Calculated properties

Task: estimate the TM result for a neutral vacant zirconium site (site 3 of 3) in Zr3S4Te2 (space group P3m1, no. 156) (simulation box of 36 atoms) (remark: doubtful: the cell, or its vacuum, may be too small for this result).
Answer: average DOS within approximately ±0.4 eV of the Fermi level 0.267 states/eV per atom

Q: What does PBEsol give for Hf6NbC4N3 (space group Cm, no. 8)?
A: The average DOS within approximately ±0.4 eV of the Fermi level is 0.216 states/eV per atom.

Task: estimate the r²SCAN+SOC result for neutral hydrogen at an interstitial site in TaIr7 (space group Fm-3m, no. 225) (simulation box of 32 atoms).
Answer: average DOS within approximately ±0.4 eV of the Fermi level 0.691 states/eV per atom

Q: What does MS-B86bl give for a zirconium substitutional on vanadium in CV2 (space group P-3m1, no. 164) (site fraction 1/18)?
A: The average DOS within approximately ±0.4 eV of the Fermi level is 0.590 states/eV per atom.

Q: What does r²SCAN+D3(BJ)-ATM give for ikunolite (Bi4S3)?
A: The average DOS within approximately ±0.4 eV of the Fermi level is 0.172 states/eV per atom.

Q: What does WC give for Mg2ScPd3 (space group P4/mmm)?
A: The average DOS within approximately ±0.4 eV of the Fermi level is 0.451 states/eV per atom.

Q: What does EV93 give for a neutral O interstitial in Ta4CuGa (space group P4/mcc) (24-atom cell)?
A: The average DOS within approximately ±0.4 eV of the Fermi level is 0.640 states/eV per atom.

Task: estimate the r2SCAN result for a neutral vacant hafnium site (11-fold site) in Hf6NiTe2 (space group P31m, no. 157) (simulation box of 27 atoms).
Answer: average DOS within approximately ±0.4 eV of the Fermi level 0.610 states/eV per atom

Q: What does r2SCAN give for Nb substituting for Zr in ZrPd7As2 (space group I4/mmm) (1 in 5)?
A: The average DOS within approximately ±0.4 eV of the Fermi level is 0.457 states/eV per atom.

Task: estimate the PBEsol result for neutral carbon at an interstitial site in ordered W0.375Mo0.625 (space group Im-3m, no. 229) (simulation box of 32 atoms).
Answer: average DOS within approximately ±0.4 eV of the Fermi level 0.615 states/eV per atom

Q: What does mBEEF give for the neutral ruthenium self-interstitial in RuTlTeO6 (space group P312, no. 149) (simulation box of 27 atoms)?
A: The average DOS within approximately ±0.4 eV of the Fermi level is 0.338 states/eV per atom, the spin polarisation near the Fermi level is -26.00 %, the total spin moment per cell is 3.721 μB and the maximum site-projected spin moment is 0.937 μB.

Task: estimate the LDA result for the neutral silver self-interstitial in Ag9In4 (space group P-43m, no. 215) (simulation box of 52 atoms) (remark: doubtful).
Answer: average DOS within approximately ±0.4 eV of the Fermi level 0.259 states/eV per atom

Q: What does OFR2 give for a neutral vacant selenium site (3-fold site) in Mo6SnSe8 (space group R-3, no. 148) (simulation box of 30 atoms)?
A: The average DOS within approximately ±0.4 eV of the Fermi level is 0.479 states/eV per atom.

Q: What does PBEsol give for a silicon substitutional on nickel in rhombohedral perovskite LaNiO3 (site fraction 1/8)?
A: The average DOS within approximately ±0.4 eV of the Fermi level is 0.320 states/eV per atom, the total spin moment per cell is 1.937 μB and the maximum site-projected spin moment is 0.601 μB.

Q: What does HSE06 give for AuIn8Bi2 (space group C2/m, no. 12)?
A: The average DOS within approximately ±0.4 eV of the Fermi level is 0.347 states/eV per atom.

Q: What does r2SCAN give for WVS2Se2 (space group P3m1)?
A: The average DOS within approximately ±0.4 eV of the Fermi level is 0.200 states/eV per atom, the spin polarisation near the Fermi level is -34.69 % and the maximum site-projected spin moment is 0.986 μB.

Q: What does rev-vdW-DF2 give for a neutral palladium antisite on the tellurium site (next to 3 Pd) in ZrPdTe4 (space group P-3m1, no. 164) (simulation box of 24 atoms)?
A: The average DOS within approximately ±0.4 eV of the Fermi level is 0.411 states/eV per atom.

Q: What does r2SCAN give for BaNi2P3 (space group P21/c, no. 14)?
A: The average DOS within approximately ±0.4 eV of the Fermi level is 0.257 states/eV per atom.

Q: What does optB86b-vdW give for a neutral Si vacancy (next to 4 Ge) in SnGe6Si (space group Cm) (48-atom cell) (remark: doubtful: a label or description may not fit the structure that was computed)?
A: The average DOS within approximately ±0.4 eV of the Fermi level is 0.148 states/eV per atom.

Task: estimate the HSE12s result for Sc5GeSe5 (space group C2/m, no. 12).
Answer: average DOS within approximately ±0.4 eV of the Fermi level 0.197 states/eV per atom

Q: What does HSE12s give for Sc8ZrN6 (space group R-3, no. 148)?
A: The average DOS within approximately ±0.4 eV of the Fermi level is 0.305 states/eV per atom.

Q: What does OFR2 give for Mg4IrPtAl2 (space group P-6m2, no. 187)?
A: The average DOS within approximately ±0.4 eV of the Fermi level is 0.455 states/eV per atom.

Q: What does LDA give for Cs2NbClI5 (space group I4mm, no. 107)?
A: The average DOS within approximately ±0.4 eV of the Fermi level is 0.792 states/eV per atom.

Q: What does vdW-DF3-opt1 give for MgPd4As2 (space group P1, no. 1) (remark: doubtful: the average over energy may be far from the value at the Fermi level itself, and can even change the other way)?
A: The average DOS within approximately ±0.4 eV of the Fermi level is 0.406 states/eV per atom.

Task: estimate the MS1 result for Lu substituting for Y in YScSb2 (space group R-3m) (1 in 7).
Answer: average DOS within approximately ±0.4 eV of the Fermi level 0.157 states/eV per atom

Task: estimate the r2SCAN result for a neutral hafnium antisite on the tungsten site (site 1 of 6) in ordered Hf0.5Ti0.5W7 (space group Cmmm, no. 65) (simulation box of 32 atoms).
Answer: average DOS within approximately ±0.4 eV of the Fermi level 0.523 states/eV per atom

Q: What does PBEsol give for La2Pd2Zn (space group C2/m)?
A: The average DOS within approximately ±0.4 eV of the Fermi level is 0.742 states/eV per atom, the G_VRH is 23.33 GPa, the Young's modulus (Voigt–Reuss–Hill average) is 64.10 GPa, the νH is 0.374, the aggregate compressional wave velocity VP is 3.717 km s⁻¹ and the polycrystalline shear wave velocity is 1.668 km s⁻¹.

Q: What does HSE06 give for a neutral bismuth antisite on the hafnium site (site 1 of 2) in Hf4SnC2Bi (space group P-6m2, no. 187) (simulation box of 32 atoms)?
A: The average DOS within approximately ±0.4 eV of the Fermi level is 0.332 states/eV per atom.

Q: What does HSE06 give for ordered Sn0.25Ge0.75 (space group I-42d, no. 122)?
A: The average DOS within approximately ±0.4 eV of the Fermi level is 0.018 states/eV per atom.

Q: What does HSEsol give for a niobium substitutional on titanium in TiSe2 (space group C2/m, no. 12) (site fraction 1/12)?
A: The average DOS within approximately ±0.4 eV of the Fermi level is 0.238 states/eV per atom.

Task: estimate the LDA result for an indium substitutional on silicon in Sc3SiC (space group Pm-3m, no. 221) (12.5% In doping).
Answer: average DOS within approximately ±0.4 eV of the Fermi level 0.380 states/eV per atom

Task: estimate the rev-vdW-DF2 result for Sn substituting for Al (site 2 of 3) in MoAl5 (space group P6322) (1 in 30).
Answer: average DOS within approximately ±0.4 eV of the Fermi level 0.203 states/eV per atom